First-principles data

At the rev-vdW-DF2 level, cyclo[C(CH2CH3)(SiH3)CHCHCHCH] adsorbed on Co/Si-terminated CoSi2(110) shows an internal C-Si bond length of the adsorbate of 1.93 Å and a max. Si-H bond length (adsorbate) of 1.83 Å. At the rev-vdW-DF2 level, SiCl2(CH3)2 adsorbed on Cu(111) shows an internal C-Si bond length of the adsorbate of 1.85 Å and a max. Si-Cl bond length (adsorbate) of 2.11 Å.